Calculated properties

* (001)-oriented Ba$_2$AgAu surface [#38]: DFT (r2SCAN) γ$_{surf}$ 0.34 J/m²
* (101)-oriented AcPt$_2$Si$_2$ surface [#129]: DFT (r2SCAN) γ$_{surf}$ 1.31 J/m²
* (001)-oriented LaIrGaSnSi surface [#129]: DFT (r2SCAN) γ$_{surf}$ 1.00 J/m²
* (10$\bar{1}$4)-oriented NaLiF$_2$ surface [#166]: DFT (r2SCAN) γ$_{surf}$ 0.34 J/m²
* (001)-oriented Hf$_2$Cd surface [#139]: r2SCAN+rVV10 γ$_{surf}$ 1.70 J/m²
* (001)-oriented BaPr$_3$Ni$_4$ surface [#11], NM calculation: DFT (r2SCAN) γ$_{surf}$ 0.30 J/m²
* CaAcGe3 [Cmcm], (010) surface: DFT (r2SCAN) γ$_{surf}$ 0.53 J/m²
* (10$\bar{1}$2)-oriented BaYAu$_2$Ge$_2$ surface [#187]: DFT (PBE) γ$_{surf}$ 0.64 J/m²